| compound | system | functional | remark | result |
|---|---|---|---|---|
| gaseous InMe2(NCO) | name: (isocyanato)dimethylindium | r2SCAN-D4//ωB97X-D3(BJ) | not checked against measurements | vertical ionization energy 9.10 eV; adiabatic ionization energy 8.70 eV; adiabatic electron affinity 1.05 eV; anion vertical detachment energy 1.90 eV |
| gaseous InH3(NH3) | name: amminetrihydridoindium | CCSD(T)//ωB97X-D3(BJ) | not checked against measurements | vertical ionization energy 9.66 eV; adiabatic ionization energy (the cation is in loosely held pieces) 8.00 eV; adiabatic electron affinity (the anion is in loosely held pieces) 0.04 eV; anion vertical detachment energy (the anion is in loosely held pieces) 1.40 eV |
| gaseous Pd(allyl)(OH) | name: (allyl)(hydroxo)palladium | B2GP-PLYP-D3(BJ)//ωB97X-D3(BJ) | not checked against measurements | vertical ionization energy 8.72 eV; adiabatic ionization energy 8.41 eV; vertical electron affinity 0.36 eV; adiabatic electron affinity 0.78 eV; anion vertical detachment energy 1.08 eV |
| gaseous NbCl5(NH3) | name: amminepentachloroniobium | ωB97M-V//ωB97X-D3(BJ) | not checked against measurements | vertical ionization energy 10.69 eV; adiabatic ionization energy 9.71 eV; vertical electron affinity 2.75 eV; adiabatic electron affinity 3.14 eV; anion vertical detachment energy 3.37 eV |
| gaseous PMe2(NEt2) | name: (diethylamino)dimethylphosphine | PBE0-D3(BJ)//ωB97X-D3(BJ) | not checked against measurements | vertical ionization energy 7.76 eV; adiabatic ionization energy 6.82 eV |
| gaseous TaH2Cl3 | name: trichlorodihydridotantalum | ωB97M-V//ωB97X-D3(BJ) | not checked against measurements | vertical ionization energy 10.72 eV; adiabatic ionization energy (the cation is rearranged) 8.45 eV; vertical electron affinity 1.60 eV; adiabatic electron affinity 1.94 eV; anion vertical detachment energy 2.27 eV |
| gaseous RhMeCl2 | name: dichloro(methyl)rhodium | ωB97M-V//ωB97X-D3(BJ) | not checked against measurements; a ground state's spin is unsure | vertical ionization energy 9.77 eV; adiabatic ionization energy 9.52 eV; vertical electron affinity 3.21 eV; adiabatic electron affinity 3.41 eV |
| gaseous GeH3(SiMe3) | name: (trimethylsilyl)germane | PBE0-D3(BJ)//ωB97X-D3(BJ) | - | vertical ionization energy 9.27 eV |
| gaseous ScI | name: scandium monoiodide | CCSD(T)//ωB97X-D3(BJ) | not checked against measurements; a ground state's spin is unsure | vertical ionization energy 6.45 eV; adiabatic ionization energy 6.45 eV; adiabatic electron affinity 1.48 eV |
| gaseous Ir(hfac) | name: (hexafluoroacetylacetonato)iridium | ωB97M-V//ωB97X-D3(BJ) | not checked against measurements | vertical ionization energy 7.87 eV; adiabatic ionization energy 7.80 eV; vertical electron affinity 1.39 eV |
| gaseous Si(nPr)Cl2 | name: dichloro(propyl)silicon | CCSD(T)//ωB97X-D3(BJ) | not checked against measurements | vertical ionization energy 8.22 eV; adiabatic ionization energy 7.03 eV; vertical electron affinity 1.33 eV; anion vertical detachment energy 2.98 eV |
| gaseous Ru(CO)3(py) | name: tricarbonyl(pyridine)ruthenium | PBE0-D3(BJ)//ωB97X-D3(BJ) | not checked against measurements | vertical ionization energy 7.31 eV; adiabatic ionization energy 6.42 eV; vertical electron affinity 0.78 eV; adiabatic electron affinity 1.12 eV; anion vertical detachment energy 1.31 eV |
| gaseous GeMe3(CF3) | name: trimethyl(trifluoromethyl)germane | ωB97M-V//ωB97X-D3(BJ) | not checked against measurements | vertical ionization energy 10.78 eV; adiabatic ionization energy 9.45 eV |
| gaseous GeMe2Et | name: ethyldimethylgermanium | CCSD(T)//ωB97X-D3(BJ) | not checked against measurements | vertical ionization energy 7.22 eV; adiabatic ionization energy 6.24 eV; vertical electron affinity 0.62 eV; adiabatic electron affinity 1.30 eV; anion vertical detachment energy 1.81 eV |
| gaseous MnOBr2 | name: dibromooxomanganese | PBE0-D3(BJ)//ωB97X-D3(BJ) | not checked against measurements | vertical ionization energy 10.37 eV; adiabatic ionization energy (the cation is rearranged) 9.68 eV; vertical electron affinity 2.96 eV; adiabatic electron affinity 3.50 eV; anion vertical detachment energy 4.23 eV |
| gaseous MnCl(CO)5 | name: pentacarbonylchloromanganese | r2SCAN-D4//ωB97X-D3(BJ) | not checked against measurements; the double hybrid and the other functionals disagree | vertical ionization energy 8.87 eV; vertical electron affinity 0.82 eV |
| gaseous AlMe2(NMe2) | name: (dimethylamido)dimethylaluminium | B2GP-PLYP-D3(BJ)//ωB97X-D3(BJ) | - | vertical ionization energy 8.16 eV |
| gaseous SnCl3(OiPr) | name: trichloro(isopropoxo)tin | PBE0-D3(BJ)//ωB97X-D3(BJ) | not checked against measurements | vertical ionization energy 10.27 eV; vertical electron affinity 0.94 eV; adiabatic electron affinity 2.26 eV; anion vertical detachment energy 3.51 eV |
| gaseous Fe(CO)4(CNMe) | name: tetracarbonyl(methyl isocyanide)iron | r2SCAN-D4//ωB97X-D3(BJ) | not checked against measurements; the double hybrid and the other functionals disagree | vertical ionization energy 7.85 eV; adiabatic ionization energy 7.31 eV; adiabatic electron affinity (the anion is in loosely held pieces) 0.96 eV |
| gaseous 1,2,4,5-C6H2F4 | name: 1,2,4,5-tetrafluorobenzene | r2SCAN-D4//ωB97X-D3(BJ) | this method's mean absolute error is over its lab check's limit | vertical ionization energy 9.23 eV |
| gaseous Zn(CH2Ph)Cl | name: (benzyl)chlorozinc | ωB97M-V//ωB97X-D3(BJ) | - | vertical ionization energy 8.48 eV |
| gaseous InMe(NHtBu) | name: (tert-butylamido)(methyl)indium | r2SCAN-D4//ωB97X-D3(BJ) | not checked against measurements | vertical ionization energy 6.99 eV; adiabatic ionization energy 5.90 eV; vertical electron affinity 0.90 eV; adiabatic electron affinity 1.53 eV; anion vertical detachment energy 1.70 eV |
| gaseous Mo(CO)3(PF3) | name: tricarbonyl(trifluorophosphine)molybdenum | ωB97M-V//ωB97X-D3(BJ) | not checked against measurements | vertical ionization energy 8.30 eV; vertical electron affinity 1.42 eV; adiabatic electron affinity 1.73 eV; anion vertical detachment energy 1.96 eV |
| gaseous P(vinyl)3 | name: trivinylphosphine | CCSD(T)//ωB97X-D3(BJ) | not checked against measurements | vertical ionization energy 8.36 eV; adiabatic ionization energy 7.67 eV |
| gaseous ZrF(NMe2) | name: (dimethylamido)fluorozirconium | PBE0-D3(BJ)//ωB97X-D3(BJ) | not checked against measurements; a ground state's spin is unsure | vertical ionization energy 6.35 eV; adiabatic ionization energy 6.08 eV; vertical electron affinity 0.52 eV; adiabatic electron affinity 0.58 eV |
| gaseous SiHI | name: iodosilylene | PBE0-D3(BJ)//ωB97X-D3(BJ) | - | vertical ionization energy 8.85 eV; adiabatic ionization energy 8.64 eV |
| gaseous BCl2(NMe2) | name: dichloro(dimethylamino)borane | B2GP-PLYP-D3(BJ)//ωB97X-D3(BJ) | - | vertical ionization energy 9.61 eV |
| gaseous Ti(NMe2)3 | name: tris(dimethylamido)titanium | B2GP-PLYP-D3(BJ)//ωB97X-D3(BJ) | not checked against measurements | vertical ionization energy 5.48 eV; adiabatic ionization energy 5.30 eV |
| gaseous CoMe(CO) | name: carbonyl(methyl)cobalt | r2SCAN-D4//ωB97X-D3(BJ) | not checked against measurements | vertical ionization energy 8.61 eV; adiabatic ionization energy 8.11 eV; vertical electron affinity 1.09 eV |
| gaseous HfCp2 | name: bis(cyclopentadienyl)hafnium | ωB97M-V//ωB97X-D3(BJ) | not checked against measurements; a ground state's spin is unsure | vertical ionization energy 5.37 eV; adiabatic ionization energy 5.23 eV; vertical electron affinity 0.02 eV |
| gaseous GeH3(SMe) | name: (methanethiolato)germane | PBE0-D3(BJ)//ωB97X-D3(BJ) | not checked against measurements | vertical ionization energy 8.86 eV; adiabatic ionization energy 8.60 eV |
| gaseous Se(NMe2)2 | name: bis(dimethylamido)selenium | ωB97M-V//ωB97X-D3(BJ) | not checked against measurements | vertical ionization energy 8.08 eV; adiabatic ionization energy 7.26 eV |